{"formula": "P-62m Pt2Ge(10-10) on P63/mmc Ru(0001), fit 3", "xc": "r²SCAN+rVV10", "work of interfacial separation [J/m²]": 4.01, "shortest interatomic distance across the interface [Å]": 2.53, "work function of Pt2Ge minus that of Ru [eV]": -0.0654}
{"formula": "monoclinic In5Cu2Sc4", "sg": "#10", "xc": "r2SCAN", "crystallographic density Dx [g/cm^3]": 6.41, "formation energy ΔEcp relative to the most competing phases [meV atom⁻¹]": 20, "cohesive energy [eV per atom]": 3.71, "electronic density of states at the Fermi level N(EF) [per eV per atom]": 0.49}
{"formula": "hexagonal ZnO(11-20)/orthorhombic CaTiO3(010) heterojunction", "xc": "r²SCAN+rVV10 with HSE06 band edges", "valence band offset (ZnO relative to CaTiO3) [eV]": 0.469, "conduction band offset (ZnO relative to CaTiO3) [eV]": -0.936}
{"formula": "cubic NiAl(110)/tetragonal BiOBr(001) interface", "xc": "r²SCAN+rVV10 with HSE06 band edges", "remark": "this method failed a lab check: a barrier's change between two metals on one substrate", "Schottky barrier Φn [eV]": -0.229, "Schottky barrier Φp [eV]": 3.02}
{"formula": "PbO on GaSe", "xc": "HSE06 with r²SCAN's spin-orbit shift", "calculated band gap Eg of GaSe [eV]": 2.98, "calculated band gap Eg of PbO [eV]": 3.56}
{"formula": "orthorhombic GaNb3C", "sg": "#63", "xc": "r2SCAN", "formation energy [eV per atom]": -0.58}
{"formula": "Pm-3m ScRh3(100) on Fm-3m ThSe(100)", "xc": "r²SCAN+rVV10", "work of interfacial separation [J/m²]": 3.39, "shortest interatomic distance across the interface [Å]": 2.50, "work function of ScRh3 minus that of ThSe [eV]": 2.35}
{"formula": "AlGaN (6.25% Al)/InAlN (12.5% In) interface grown on AlN(0001)", "xc": "HSE06+SOC", "conduction band offset (In0.125Al0.875N relative to Al0.0625Ga0.9375N) [eV]": 0.521, "calculated band gap Eg of Al0.0625Ga0.9375N [eV]": 3.45, "calculated band gap Eg of In0.125Al0.875N [eV]": 4.46}
{"formula": "SrSnO3/K0.5Na0.5TaO3 on BaSn0.25Ti0.75O3(001)", "xc": "a dielectric-dependent hybrid+SOC", "remark": "this method failed a lab check: barrier for electrons", "conduction band offset (K0.5Na0.5TaO3 relative to SrSnO3) [eV]": -0.0466}
{"formula": "Cmcm ZrGe2(001) on I4/mcm Ta2Si(101)", "xc": "r²SCAN+rVV10", "work of interfacial separation [J/m²]": 2.94, "shortest interatomic distance across the interface [Å]": 2.38, "work function of ZrGe2 minus that of Ta2Si [eV]": 0.263}
{"formula": "Fm-3m Au(111) on F-43m ZnSe(111)A, fit 3", "xc": "r²SCAN+rVV10", "shortest interatomic distance across the interface [Å]": 2.57, "interface dipole potential [eV]": -0.213}
{"formula": "P63/mmc Re(0001) on Fm-3m Au(111)", "xc": "r²SCAN+rVV10", "work of interfacial separation [J/m²]": 3.24, "shortest interatomic distance across the interface [Å]": 2.70, "work function of Re minus that of Au [eV]": -0.298}
{"formula": "monoclinic Y2BaF8", "sg": "#12", "xc": "r2SCAN", "volume [Å³ per atom]": 14.0}
{"formula": "rhombohedral KLaTe2(0001)/orthorhombic BaTiO3(100) heterojunction", "xc": "r²SCAN+rVV10 with HSE06 band edges", "valence band offset (KLaTe2 relative to BaTiO3) [eV]": 3.23, "conduction band offset (KLaTe2 relative to BaTiO3) [eV]": 1.68}
{"formula": "NbRu/ZrO2", "xc": "r2SCAN", "remark": "a learned potential made the glass; this method failed a lab check: effective work function on HfO₂", "effective work function [eV]": 4.03}
{"formula": "orthorhombic YGe3(001)/rhombohedral RbHoSe2(0001) interface", "xc": "r²SCAN+rVV10 with HSE06 band edges", "remark": "this method failed a lab check: a barrier's change between two metals on one substrate; 4f levels left out", "Schottky barrier Φn [eV]": 2.53, "Schottky barrier Φp [eV]": 0.0376}
{"formula": "Fm-3m Ir(100) on I-43m Li3NbO4(100)", "xc": "r²SCAN+rVV10", "remark": "this method failed a lab check: work of separation", "work of interfacial separation [J/m²]": 1.07}
{"formula": "Ba0.5Sr0.5Sn0.25Ge0.75O3/Ba0.5Sr0.5Sn0.25Ti0.75O3 interface grown on Ba0.5Sr0.5Sn0.25Ge0.75O3(001)", "xc": "a dielectric-dependent hybrid+SOC", "remark": "this method failed a lab check: barrier for electrons", "conduction band offset (Ba0.5Sr0.5Sn0.25Ti0.75O3 relative to Ba0.5Sr0.5Sn0.25Ge0.75O3) [eV]": 1.36}
{"formula": "P6222 TaGe2(10-10) on I-42d CdSnAs2(110)", "xc": "r²SCAN+rVV10 with HSE06 band edges", "remark": "this method failed a lab check: a barrier's change between two metals on one substrate", "Schottky barrier Φn [eV]": -0.230, "Schottky barrier Φp [eV]": 0.422}
{"formula": "SrFI on MgPSe3", "xc": "r²SCAN+rVV10 with HSE06 band edges", "conduction band offset (SrFI relative to MgPSe3) [eV]": 1.77}
{"formula": "P4/mbm Mo3B2(110) on P63/mmc MnTe(10-10)", "xc": "r²SCAN+rVV10", "shortest interatomic distance across the interface [Å]": 2.75, "interface dipole potential [eV]": -0.378}
{"formula": "cubic Rb2S(110) grown on cubic GaAs(110)", "xc": "r²SCAN+rVV10", "work of interfacial separation [J/m²]": 0.708, "shortest interatomic distance across the interface [Å]": 2.30, "interface dipole potential [eV]": -2.81}
{"formula": "Mg3Ga2Se6", "sg": "C2", "xc": "r2SCAN", "volume [Å³ per atom]": 25.9}
{"formula": "P6/mmm TaB2(10-11) on P63/mmc MnAs(10-11)", "xc": "r²SCAN+rVV10", "work of interfacial separation [J/m²]": 2.08, "shortest interatomic distance across the interface [Å]": 2.11, "work function of TaB2 minus that of MnAs [eV]": 0.933}